Computed values

We ran r2SCAN+rVV10 on rescaled rev-vdW-DF2 geometries on Zr_Si defect 2.3 Å beneath the Mo/Si-terminated tetragonal MoSi2(110) surface (relaxed Zr position: off-site) (remark: the same calculation in rev-vdW-DF2 missed its lab check on pure metals; a host atom moved far off its site) and found that its energy to replace one silicon atom with zirconium using the elemental solids as reservoirs is 1.63 eV and its ΔE_seg (this site minus the equivalent site at 4.5 Å depth) is -0.36 eV. We ran BEEF-vdW on rescaled rev-vdW-DF2 geometries on Ta in place of one N atom 2.1 Å below the TiN(100) surface (Ta relaxes off the site) (remark: the same calculation in rev-vdW-DF2 missed its lab check on pure metals; metastable, as a structure with a displaced host atom lies over 1 eV lower) and found that its substitutional energy of Ta in place of N (Ta from bulk Ta, N to NH3 gas − 3/2 H2) is 11.36 eV and its ΔE_seg (this site minus the equivalent site at 4.3 Å depth) is 0.38 eV. We ran BEEF-vdW on rescaled rev-vdW-DF2 geometries on stepped Mo(321) with one Mo atom at a depth of 0.7 Å replaced by Rh (remark: the same calculation in rev-vdW-DF2 missed its lab check on pure metals) and found that its energy to replace one molybdenum atom with rhodium using the elemental solids as reservoirs is -0.32 eV and its ΔE_seg (this site minus the equivalent site at 4.0 Å depth) is -0.80 eV. We ran RPBE on rescaled rev-vdW-DF2 geometries on S in place of one Ti atom 4.2 Å below the Si-terminated C49-TiSi2(021) surface (axes a < c < b, S relaxes off the site) (remark: the same calculation in rev-vdW-DF2 missed its lab check on pure metals; the real surface would probably be partly covered by its own adatoms) and found that its substitution energy of S for Ti (S referenced to gas-phase H2S minus H2, Ti to solid Ti) is 4.65 eV.